Q: What does harmonic free energies on RPBE//rev-vdW-DF2 give for a NH₃ adlayer on the Al/Cu-terminated (101) surface of θ-CuAl₂ (1.41 nm² cell) (remark: not checked against measurements; rough, and ignores reactions)?
A: The θ_eq(200 °C, 10 Pa NH₃) is 0.0 per nm², the θ_eq(300 °C, 10 Pa NH₃) is 0.0 per nm² and the θ_eq(400 °C, 10 Pa NH₃) is 0.0 per nm².